Computed values

HSE06 ΔSCF on r²SCAN+rVV10 geometries gives an N atom (in H3N2; bonded to 2 H and N; accepting an H bond from N, donating an H bond to N) of the adsorbed product of the step NH2* + N2H4 → NHNH2* + NH3 on GaN(10-10) fully covered with Ga-NH2 and N-H groups (one NH2 per top Ga, one H per top N) (surface coverage 1.01 nm⁻²) (remark: its lab check passed, but had no case like this; the product may have lower forms) a BE(N 1s) relative to E_vac of the surface prior to adsorption (single-line experimental calibration) of 403.89 eV and an EB(N 1s) − EB(substrate N 1s) of 2.70 eV.

rev-vdW-DF2 predicts that OC(O)CC(O)O* dissociation to OC(O)CCO* + O* at the (100) surface of iridium (remark: the saddle has no imaginary mode on a rigid slab) has a TS C···O distance (bond cleavage) of 3.32 Å, a net QTAIM charge on the adsorbate in the transition state of -1.40 e and a ZPE correction to the forward barrier of -0.06 eV.

r²SCAN on HSE06 geometries predicts that Si at the Hf position neighboring Ca at the Hf position (SiHf–CaHf) in monoclinic HfO2 (charge -1, spin 1/2, about C1 symmetry, nucleus: Hf with 7 O at 2.05 to 2.23 Å, 3.1 Å from the atom with the most spin) (remark: this charge is never the stable one; the isotropic part lacks core polarization) has an A_iso(¹⁷⁷Hf) of -9.78 MHz and a ¹⁷⁷Hf dipolar HFC A_dip (A∥ = A_iso + 2A_dip) of -0.47 MHz.

rev-vdW-DF2 gives the reaction O2* → 2 O* on Ru(0001) precovered with 9.8 CO per nm² (1.02 nm² cell) (remark: this method missed its lab check on clean surfaces' barriers; any barrier to entering the layer is left out) an ETS relative to the gas-phase reactant of -1.76 eV.

B3LYP-D4/C-PCM gives transition state no. 3 in the aqueous reaction of the fluorine anion F⁻ that cleaves the Si-Ge bond of SiF3-Ge(GeH3)3, a SiGe cluster model (3 further explicit waters, etchant at 1 mol/L, associative path; at this point: Si-Ge breaks) a Si–Ge distance to the leaving group of 3.699 Å and a magnitude of the unstable-mode frequency of 36 cm-1.

DFT-HSE06 gives N on O's site next to N on O's site in InGaZnO4 (P2/m) (Ga and Zn ordered in rows, charge +2, spin 1, on the O site with 2 Ga and 2 Zn at a mean 1.99 Å and the O site with 3 In and 1 Zn at a mean 2.12 Å, about C1 symmetry, nucleus: N with 1 N at 1.29 Å, 1 Zn at 2.01 Å and 1 In at 2.22 Å, part of the defect and with the most spin) (remark: the ground state is unsure) a smallest-magnitude principal value of the ¹⁴N hyperfine tensor of -9.15 MHz, a nitrogen-14 hyperfine interaction tensor eigenvalue with the middle absolute value of 20.9 MHz, a largest-magnitude principal component of the nitrogen-14 hyperfine interaction of 40.3 MHz and a core-polarization contribution to the ¹⁴N isotropic hyperfine coupling constant of -25.7 MHz.

HSE06-D3//r²SCAN+rVV10 predicts that EtOH adsorbed on bare tetragonal SrTiO3(001), SrO-ended (coverage 0.83 per nm², reacted: split into C2H5O (on Sr) and H (on O), 1 O-H bond opened) (remark: not checked against measurements; the real surface's reconstruction is left out) has an energy of reactive adsorption from the gas phase, negative for exothermic adsorption of -1.69 eV.

DFT-r2SCAN predicts that P substituted at Sc sites of the Al3Sc(111)/3C-SiC(111) coincidence interface, Si-terminated on the 3C-SiC side (solute in place of Sc, 2.8 Å away from the interface plane, areal density one solute per 1.16 nm², 4:13 cell matching, rotation angle 13.9°, SiC in-plane strains of 4.1% and 4.1%) (remark: not checked against measurements; an idealized interface, with no sites tried inside the SiC; the solute relaxes over 1 Å off that site) has an energy of the segregated solute minus that of the solute on a substitutional site in bulk Al3Sc of -0.16 eV.

PBEsol ΔSCF on r²SCAN+rVV10 geometries gives a surface F atom (bonded to C of the adsorbate; 1.7 Å above the adsorbate-free surface's top heavy atom) beside reacted CH2 (turned into CH2F (with F from the slab, on Al)) on fluorinated (0001) surface of α-Al2O3 with a bridging F density of 15.3 nm⁻² (surface coverage 0.73 nm⁻²) (remark: its lab check passed, but had no case like this; other products may be lower) a BE(F 1s) relative to E_vac of the surface prior to adsorption (single-line experimental calibration) of 691.71 eV.

r²SCAN molecular dynamics predicts that the recoil ejection of N from the surface of initially clean Mo(110) with 7.2 N atoms added per nm² (outward normal impulse on an outermost nitrogen atom bound to the surface via 3 molybdenum neighbors, 0.84 nm² simulation cell at 0 K) (remark: this method missed its lab check on differences between elements' cohesive energies) has a recoil energy at the ejection threshold of 6.61 eV and a recoil threshold energy normalised by the frozen-atom removal energy of 1.04.

rev-vdW-DF2//r²SCAN+rVV10 gives the etch step *SbH2 + *SbH → *Sb + SbH3(g) (SbH3 forming from SbH2 and a neighbouring SbH; once the site has reacted with 3 HBr) on bare GaSb(110) (1.58 nm² cell) (remark: not checked against measurements; a better way to the gas may need less; a higher saddle may lie on the way; includes a rearrangement after desorption; other bonds change too; the initial surface may have a lower form; the path doesn't form the gaseous product) an effective barrier (largest energy rise from an earlier to a later state along the pathway, including desorption) of 1.41 eV.

rev-vdW-DF2 predicts that SiH3SiHSiH3 on Si-terminated Mo3Si(110) with a preadsorbed N(CH3)2 density of 3.7 × 10¹⁴ cm⁻² (cell cross-section 1.35 nm^2) (remark: this method missed its lab check on clean surfaces; the layer rearranges into a higher form than its reference, and a lower one may exist; an adsorbate has partly split; the search may have missed a lower arrangement of the layer) has a formation energy ΔEf with respect to gaseous SiH4 and H2 of -1.75 eV and an E_ads − E_ads(clean surface), positive if weaker of 0.35 eV.